DFT results

With optB88-vdW on rev-vdW-DF2 geometries, we obtain for an ordered monolayer of the phosphonic acid C12H27O3P (R-PO(OH)2 → RPO3H* + H*, R = dodecyl, H* on a surface anion) on adsorbate-free AlN(101̄0) (Γ = 4.32 molecules nm⁻², 2/cell) (remark: this kind of calculation missed its lab check; such changes were mostly too negative; protons moved, so the layer isn't quite the equation's product; the molecules pull a cation off the surface, and may etch it) a work function shift ΔΦ on coating (vacuum-level step, excluding band bending) of -0.76 eV. With rev-vdW-DF2, we obtain for an ordered monolayer of the carboxylic acid C13H26O2 (R-COOH → RCOO* + H*, R = dodecyl, H* on a surface anion) on bare tetragonal SrTiO3(001), SrO-ended (Γ = 4.95 molecules nm⁻², 3/cell) (remark: this kind of calculation missed its lab check; such changes were mostly too negative; includes a rearrangement of the surface) a work function shift ΔΦ on coating (vacuum-level step, excluding band bending) of 1.98 eV.